DFT results

Task: estimate the HSE06 ΔSCF on r²SCAN+rVV10 geometries result for a C atom (bonded to 3 H and N; one of 10 alike) of intact adsorbed Ta(NMe2)5 on dried amorphous SiO2, with strained, exposed Si and 1.4 free OH per nm² (coverage 0.69 per nm²) (remark: its lab check passed, but had no case like this; one small patch, and a learned potential made the glass; the surface is metastable, as it has a lower form; at best metastable, as a reacted form is lower).
Answer: BE(C 1s) relative to E_vac of the surface prior to adsorption (single-line experimental calibration) 291.76 eV